crystal & space group & system & method & remark & theoretical band gap [eV] \\
\hline
monoclinic Al₂Ga₄P₃Sb₃ & Cm & - & PBE & doubtful: the gap is so narrow that the bands may be crossed or inverted & 0.13 \\
tetragonal NiCo₂Fe₂Ru & I4mm & - & r²SCAN & - & 0.00 \\
WMoN2 & P3m1 & (11-20) surface, 7.3 Å film & LDA & - & 0.00 \\
hexagonal NbSiC₂ (10-10) surface & P6₃mc & 11.0 Å thin film & PBEsol & - & 0.00 \\